| compound | case | functional | remark | result |
|---|---|---|---|---|
| non-crystalline Ta₂O₅ bearing 4.7 surface OH groups per nm² | reaction O-TaCl4* + H2O → O-TaCl3(OH)* + HCl (co-reactant's ligand exchange; following O-H* + TaCl5 → O-TaCl4* + HCl; the grafted Ta is bonded to one O of the surface; one surface proton has also moved), in-plane supercell area of 1.27 nm² | r2SCAN+rVV10 | one patch of a glass that a learned potential made; the reference surface relaxed to a lower form | calculated gap of the thin slab with its surface states (before the step) 3.43 eV; calculated gap of the thin slab with its surface states (after the step, with any gaseous product gone) 3.70 eV |
| hydroxylated α-Al₂O₃ (0001) with a bridging OH density of 15.3 nm⁻² | reaction O-H* + O-Al(acac)2* → (O)2Al(acac)* + Hacac (later ligand exchange; following O-H* + Al(acac)3 → O-Al(acac)2* + Hacac; the grafted Al is bonded to one O and two OH of the surface), in-plane supercell area of 1.37 nm² | HSE06-D3(BJ)//r2SCAN+rVV10 | - | calculated gap of the thin slab with its surface states (before the step) 4.20 eV; highest occupied level of the slab (before the step, relative to vacuum) -5.69 eV; lowest unoccupied level of the slab (before the step, relative to vacuum) -1.50 eV; calculated gap of the thin slab with its surface states (at the transition state) 3.92 eV; calculated gap of the thin slab with its surface states (after the step, with any gaseous product gone) 4.12 eV; highest occupied level of the slab (after the step, with any gaseous product gone, relative to vacuum) -5.80 eV |
| slab of GaN(101̄0) with one NH₂ adsorbed at each top-layer Ga site and one H at each top-layer N site | etch step *Ga + *NH2 + HCl(g) → *Ga-Cl + NH3(g) (HCl turning NH2 into NH3; once the site has reacted with 1 HCl), simulation cell of 0.99 nm² | HSE06-D3(BJ)//r2SCAN+rVV10 | - | calculated gap of the thin slab with its surface states (before the step) 3.58 eV; highest occupied level of the slab (before the step, relative to vacuum) -6.32 eV; lowest unoccupied level of the slab (before the step, relative to vacuum) -2.75 eV |
| a-SiO₂ surface at a coverage of 4.1 F nm⁻² | etch step (*O)2SiF2 + ClF3(g) → (*O)SiF3 + *OClF2 (ClF3 breaking the Si-O back bond; once the site has reacted with 1 HF), Si center, neighbors before reaction F (1.56 Å), F (1.57 Å), O (1.60 Å) and O (1.60 Å), scission of the 1.60 Å bond, 1.45 nm² cell | HSE06-D3(BJ)//r2SCAN+rVV10 | one edge is a state of the slab's back; one patch of a glass that a learned potential made; one site of one small amorphous model; the surface is metastable, as it has a lower form | calculated gap of the thin slab with its surface states (before the step) 7.67 eV; highest occupied level of the slab (before the step, relative to vacuum) -9.83 eV; lowest unoccupied level of the slab (before the step, relative to vacuum) -2.16 eV; calculated gap of the thin slab with its surface states (at the transition state) 4.15 eV; calculated gap of the thin slab with its surface states (with the products adsorbed) 4.76 eV |
| H:Si(100)-2×1 with both atoms of every dimer singly terminated | reaction Si-H* + ZrI4 → Si-ZrI3* + HI (ligand exchange on a hydrogen-ended surface), in-plane supercell area of 1.18 nm² | r2SCAN+rVV10 | its k-points omit Γ, so the gap may be too wide | calculated gap of the thin slab with its surface states (before the step) 1.69 eV; calculated gap of the thin slab with its surface states (at the transition state) 1.37 eV; calculated gap of the thin slab with its surface states (after the step, with any gaseous product gone) 1.51 eV |
| Si₀.₅Ge₀.₅(100)(2×1) with two Cl per dimer (one on each atom) | etch step (*Si)2SiCl2 → the surface without it + SiCl2(g) (SiCl2 leaving; once the site has reacted with 1 HCl), at the Si that starts bonded to Cl at 2.06, Cl at 2.07, Si at 2.36 and Si at 2.38 Å, whose 2.36 Å bond breaks, whose 2.38 Å bond breaks, 1.22 nm² cell | HSE06-D3(BJ)//r2SCAN+rVV10 | includes the strain of a crowded layer; its k-points omit Γ, so the gap may be too wide; one random arrangement of the alloy; other bonds change too | calculated gap of the thin slab with its surface states (after the step, with any gaseous product gone) 1.07 eV; highest occupied level of the slab (after the step, with any gaseous product gone, relative to vacuum) -6.59 eV; lowest unoccupied level of the slab (after the step, with any gaseous product gone, relative to vacuum) -5.51 eV |
| β-Si3N4(0001) with 6.0 Si-H and 6.0 NH per nm² | etch step (*N)2(*NH)SiH + HCl(g) → (*N)(*NH)SiHCl + *NH (HCl breaking the Si-N back bond (to *N)), 1.50 nm² cell | r2SCAN+rVV10 | - | calculated gap of the thin slab with its surface states (before the step) 4.52 eV; calculated gap of the thin slab with its surface states (at the transition state) 4.54 eV; calculated gap of the thin slab with its surface states (with the products adsorbed) 4.58 eV |
| clean AlN(10-10) | reaction Si2H6(g) → SiH3* + SiH3* (dissociative adsorption; SiH3 goes to the N atom and SiH3 to the Al atom) at two bonded surface atoms (bare Al and bare N), 1.23 nm² cell | HSE06-D3(BJ)//r2SCAN+rVV10 | its k-points omit Γ, so the gap may be too wide; other bonds change too | calculated gap of the thin slab with its surface states (at the transition state) 3.67 eV |
| pristine GaSb(110) | etch step *Ga + *SbH2 + HBr(g) → *Ga-Br + SbH3(g) (HBr turning SbH2 into SbH3; once the site has reacted with 2 HBr), simulation cell of 1.58 nm² | r2SCAN+rVV10 | its k-points omit Γ, so the gap may be too wide | calculated gap of the thin slab with its surface states (before the step) 1.31 eV; calculated gap of the thin slab with its surface states (after the step, with any gaseous product gone) 1.26 eV |
| hydrogen-covered Si(001) with a (2×1) reconstruction | neutral In atom on Si's site, in-plane supercell area of 2.36 nm² | HSE06-D3(BJ)//r2SCAN+rVV10 | its k-points omit Γ, so the gap may be too wide | calculated gap of the thin slab with its surface states (with In in the top atomic layer, without that site's H) 1.70 eV; highest occupied level of the slab (with In in the top atomic layer, without that site's H, relative to vacuum) -5.13 eV; lowest unoccupied level of the slab (with In in the top atomic layer, without that site's H, relative to vacuum) -3.43 eV |
| hydroxylated m-HfO₂(1̄11) with 2.3 terminal and 2.3 bridging OH per nm² | reaction OH* + H2O2 → OOH* + H2O (surface group's replacement), in-plane supercell area of 1.31 nm² | HSE06-D3(BJ)//r2SCAN+rVV10 | the reference surface relaxed to a lower form; the surface rearranged as it relaxed | calculated gap of the thin slab with its surface states (before the step) 5.86 eV; highest occupied level of the slab (before the step, relative to vacuum) -7.53 eV; lowest unoccupied level of the slab (before the step, relative to vacuum) -1.67 eV; calculated gap of the thin slab with its surface states (after the step, with any gaseous product gone) 5.79 eV; highest occupied level of the slab (after the step, with any gaseous product gone, relative to vacuum) -7.40 eV; lowest unoccupied level of the slab (after the step, with any gaseous product gone, relative to vacuum) -1.62 eV |
| clean hexagonal La₂O₃(0001) | etch step *La + *OH + HF(g) → *La-F + H2O(g) (HF turning OH into H2O; once the site has reacted with 1 HF), simulation cell of 1.20 nm² | HSE06-D3(BJ)//r2SCAN+rVV10 | - | calculated gap of the thin slab with its surface states (before the step) 5.12 eV; highest occupied level of the slab (before the step, relative to vacuum) -6.25 eV; lowest unoccupied level of the slab (before the step, relative to vacuum) -1.13 eV; calculated gap of the thin slab with its surface states (after the step, with any gaseous product gone) 5.19 eV; highest occupied level of the slab (after the step, with any gaseous product gone, relative to vacuum) -6.39 eV; lowest unoccupied level of the slab (after the step, with any gaseous product gone, relative to vacuum) -1.20 eV |
| H-covered AlN(0001̄) surface | neutral Sc atom on Al's site, H on three of every four top atoms, 1.00 nm² cell | HSE06-D3(BJ)//r2SCAN+rVV10 | its k-points omit Γ, so the gap may be too wide | calculated gap of the thin slab with its surface states (with Sc in the second atomic layer) 3.86 eV; highest occupied level of the slab (with Sc in the second atomic layer, relative to vacuum) -4.53 eV; lowest unoccupied level of the slab (with Sc in the second atomic layer, relative to vacuum) -0.67 eV; calculated gap of the thin slab with its surface states (with Sc in the fourth atomic layer) 3.73 eV; highest occupied level of the slab (with Sc in the fourth atomic layer, relative to vacuum) -4.39 eV; lowest unoccupied level of the slab (with Sc in the fourth atomic layer, relative to vacuum) -0.65 eV |
| Ge(111), with one H on each top Ge atom | etch step (*Ge)GeH3 + HF(g) → *GeH + GeH3F(g) (HF breaking the last Ge-Ge back bond), 1.25 nm² cell | HSE06-D3(BJ)//r2SCAN+rVV10 | its k-points omit Γ, so the gap may be too wide | calculated gap of the thin slab with its surface states (before the step) 1.82 eV; highest occupied level of the slab (before the step, relative to vacuum) -4.85 eV; lowest unoccupied level of the slab (before the step, relative to vacuum) -3.04 eV; calculated gap of the thin slab with its surface states (at the transition state) 1.82 eV; calculated gap of the thin slab with its surface states (after the step, with any gaseous product gone) 1.82 eV; highest occupied level of the slab (after the step, with any gaseous product gone, relative to vacuum) -4.87 eV |
| bare (111)-oriented bixbyite In₂O₃ surface | etch step *OH + *OH → *O + H2O(g) (H2O forming from OH and a neighbouring OH; once the site has reacted with 2 HCl), simulation cell of 1.78 nm² | HSE06-D3(BJ)//r2SCAN+rVV10 | the initial surface may have a lower form | calculated gap of the thin slab with its surface states (before the step) 2.39 eV; highest occupied level of the slab (before the step, relative to vacuum) -7.17 eV; lowest unoccupied level of the slab (before the step, relative to vacuum) -4.79 eV |
| clean AlAs(001)-c(4×4)β | reaction H2S(g) → SH* + H* (dissociative adsorption) at the two atoms of one dimer (bare As and bare As), the dimer is the middle one of its block, 1.28 nm² cell | HSE06-D3(BJ)//r2SCAN+rVV10 | its k-points omit Γ, so the gap may be too wide | calculated gap of the thin slab with its surface states (before the step) 1.63 eV; highest occupied level of the slab (before the step, relative to vacuum) -5.55 eV; lowest unoccupied level of the slab (before the step, relative to vacuum) -3.92 eV; calculated gap of the thin slab with its surface states (at the transition state) 1.44 eV; calculated gap of the thin slab with its surface states (with the products adsorbed) 1.23 eV |
| fluorinated m-ZrO₂(1̄11) with F density 18.0 nm⁻² | etch step HCl(g) → Cl (on 1 Zr) + H (on 1 O), with the surface's Zr-F, Zr-F and Zr-F formed, and F-Zr, Zr-F and Zr-F parted (HCl splitting its H-Cl bond, starting over Zr and O), simulation cell of 1.33 nm² | HSE06-D3(BJ)//r2SCAN+rVV10 | the saddle covers only a later part of the step; the surface is metastable, as it has a lower form | calculated gap of the thin slab with its surface states (at the transition state) 5.00 eV |
| C(100)-(2×1):F diamond with one F per dimer C | etch step (*C)2(*CF)CF + HF(g) → (*C)2CF2 + *CHF (HF breaking the C-C dimer bond), simulation cell of 1.01 nm² | HSE06-D3(BJ)//r2SCAN+rVV10 | its k-points omit Γ, so the gap may be too wide | calculated gap of the thin slab with its surface states (before the step) 4.50 eV; highest occupied level of the slab (before the step, relative to vacuum) -9.37 eV; lowest unoccupied level of the slab (before the step, relative to vacuum) -4.86 eV; calculated gap of the thin slab with its surface states (at the transition state) 4.10 eV; calculated gap of the thin slab with its surface states (with the products adsorbed) 4.50 eV |
| amorphous Si2N2O with 1.7 NH2, 3.4 OH and 3.4 NH per nm² | etch step (*N)(*O)2Si(NH2) + H2O(g) → (*O)2Si(NH2)(OH) + *NH (H2O breaking the Si-N back bond), at the Si that starts bonded to O at 1.63, O at 1.64, N at 1.71 and N at 1.72 Å, whose 1.72 Å bond breaks, 1.18 nm² cell | r2SCAN+rVV10 | one patch of a glass that a learned potential made; one site of one small amorphous model; the surface is metastable, as it has a lower form | calculated gap of the thin slab with its surface states (before the step) 4.44 eV |
| fluorinated wurtzite ZnO(10-10), with 11.9 F per nm² | etch step HF(g) → F (on 3 Zn) + H (on 1 O), with the surface's O-Zn parted (HF splitting its H-F bond, starting over Zn and O), 1.34 nm² cell | HSE06-D3(BJ)//r2SCAN+rVV10 | the saddle covers only a later part of the step; the surface is metastable, as it has a lower form | calculated gap of the thin slab with its surface states (at the transition state) 2.96 eV |
| bare GaP(110) | reaction Be (adatom) + Ga (top layer) → Be (top layer) + Ga (adatom) (incorporation of an adatom), in-plane supercell area of 1.25 nm² | HSE06-D3(BJ)//r2SCAN+rVV10 | its k-points omit Γ, so the gap may be too wide | calculated gap of the thin slab with its surface states (with Be as an adatom) 1.88 eV; highest occupied level of the slab (with Be as an adatom, relative to vacuum) -5.48 eV; lowest unoccupied level of the slab (with Be as an adatom, relative to vacuum) -3.60 eV; calculated gap of the thin slab with its surface states (with Be in the top layer, and the Ga atom that it displaced as an adatom nearby) 2.13 eV; highest occupied level of the slab (with Be in the top layer, and the Ga atom that it displaced as an adatom nearby, relative to vacuum) -5.62 eV; lowest unoccupied level of the slab (with Be in the top layer, and the Ga atom that it displaced as an adatom nearby, relative to vacuum) -3.48 eV |